Crystal; Symmetry; Case; Method; Substitution energy E_sub [eV]
tetragonal YB4; No. 127; P_B (site 1 of 3), on 1 of 32 sublattice sites; HSE; 3.73
tetragonal K2LiScCl6; No. 87; Cs_K, on 1 of 10 sublattice sites; r2SCAN+rVV10; -0.21